Simulation summary

NaTaN2 (space group R-3m), neutral N vacancy, 28-atom cell, from the pure elements / SevenNet-0+D3(BJ) (machine-learned potential) / defect formation enthalpy ΔHf: 2.80 eV
SnSi2O6 (space group C2), neutral Sn vacancy, 36-atom cell / HSE06@PBE (remark: doubtful) / computed largest gap near EF: 2.670 eV
FeRh, (110) film, about 10 Å thick, with In for the outermost Fe / PBEsol / net magnetization: 1.29 μB per atom
HfZr (space group P-6m2), (11-20) surface, 6.3 Å film / PBE (remark: doubtful: it includes the strain energy of another functional's geometry) / surface energy γ: 1.90 J m-2
Fe2CoNi2 intermetallic (space group #139), (110) facet, 7.0 Å thick / PBEsol / net magnetization: 1.65 μB per atom
sodium cobalt tin oxide Na2CoSnO4 (space group #12) / r2SCAN+rVV10 / computed largest gap near EF: 1.090 eV / computed HOMO-LUMO gap: 1.090 eV
Fe3CoPdNi intermetallic (space group #38), (010) facet, 5.5 Å thick / PET-OMat-S (machine-learned potential) / surface energy γ: 2.17 J m-2
Bi2TaSbO8 (space group #71) / MACE-MPA-0 (machine-learned potential) / mean atomic volume: 14.7 Å3/atom
monoclinic gallium(III) sulfide (space group #9) / HSE06@PBE / computed band-gap energy: 2.77 eV; vs experiment: band gap = 3.2 eV
In3PAs2 (space group P3m1), (11-20) surface, 4.3 Å film / PBE / average nearest-neighbour interatomic distance: 2.570 Å / film thickness measured between the outermost atomic centers: 2.813 Å / minimum interatomic distance: 2.511 Å
(100)-oriented SrAgSF surface (space group #129), 4.0 Å thick / r2SCAN / E_vac − E_VBM: 4.76 eV
magnesium zinc oxide Mg5ZnO6 (space group #12) / PBE / unit-cell edge length a: 9.994 Å / unit-cell edge length b: 3.016 Å / c-axis lattice parameter: 8.521 Å
indium aluminum gallium antimonide In2AlGaSb4 (space group #6) / PBEsol / bulk modulus K: 47 GPa
indium aluminum phosphide InAl2P3 (space group #44), (010) facet, 12.0 Å thick / HSE06@PBE / E_vac − E_VBM: 5.97 eV
ZrNF (space group F-43m), (110) surface, 5.5 Å film / PBEsol / surface energy γ: 1.23 J m-2
VMoNi4 (space group C2/m) / PET-OMat-S (machine-learned potential) / ΔHf: -0.16 eV per atom
Sn2GeSi7C2 (space group #8) / r2SCAN / mean Ge NN distance: 2.322 Å / mean Sn NN distance: 2.221 Å
ZrAs2S6 (space group P42/m) / PET-OMAD-S (machine-learned potential) / mean atomic volume: 27.0 Å3/atom
Bi2In2As3Br3, nanosheet / HSE06@PBE (remark: doubtful) / E_vac − E_VBM: 5.74 eV
NiAs-type SnCu, neutral V_Cu center, supercell size: 32 atoms, chemical potential limit: Cu-rich / LDA / defect formation enthalpy ΔHf: 0.56 eV
Na2LiTlTe3 (space group P4/mmm) / MACE-MPA-0 (machine-learned potential) / bulk modulus K: 24 GPa
SiGe (space group #8), neutral Cu_i center, supercell size: 30 atoms, chemical potential limit: Si-rich / MACE-MPA-0 (machine-learned potential) / defect formation enthalpy ΔHf: 1.29 eV
(001)-oriented titanium nitride surface, 8.5 Å thick / LDA / vacuum work function: 3.11 eV; vs experiment: TiN (Fm-3m): work function = 4.5 eV
hafnium titanium silicide HfTiSi2 (space group #31), (100) facet, 7.4 Å thick / LDA (remark: doubtful: it includes the strain energy of another functional's geometry) / surface energy γ: 2.23 J m-2
LaAgF4 (space group R-3m) / PBEsol+D3(BJ) (remark: doubtful) / hole conductivity effective mass (directional harmonic mean): 3.323 m0
GeSiO4 (space group #20), Al_Ge center, substitution level 1/4 / PET-OMat-S (machine-learned potential) / ΔE_sub: -1.31 eV
hafnium zirconium titanium nitride HfZrTi2N4 (space group #2), Mo_Ti center, substitution level 1/8 / LDA / electronic density of states near the Fermi level (within about 0.4 eV): 0.382 states/eV per atom
Rb2SbCl6 (space group Fm-3m), Br substituting for Cl, 1 in 24 / PBEsol / unit-cell edge length a: 10.13 Å / average nearest-neighbor distance at the doped site: 2.677 Å / volumetric strain based on volume per atom: 0.893 %
platinum palladium silicide PtPdSi2 (space group #26) / SCAN (remark: doubtful: it includes the strain energy of another functional's geometry) / ΔHf: -0.70 eV per atom
Mg6SeS5 (space group #157) / PBEsol / ΔHf: -1.39 eV per atom
germanium disulfide (space group #72), neutral V_S center, (001)-oriented, in-plane biaxial strain of -2.4%, supercell size 36 atoms / rVV10 / mean outward relaxation of the nearest neighbours around the defect: -0.112 Å / largest host-atom relaxation distance: 0.377 Å
Hf2Zr3N5 (space group C2/m) / MACE-MPA-0 (machine-learned potential) / Voigt–Reuss–Hill shear modulus: 130.4 GPa / VRH Young's modulus: 335.2 GPa / Voigt-Reuss-Hill Poisson ratio ν_VRH: 0.285 / speed of sound (longitudinal, polycrystalline): 6.694 km s⁻¹ / transverse acoustic velocity vT in polycrystalline form: 3.668 km s⁻¹ / elastic Debye temperature θD: 531.7 K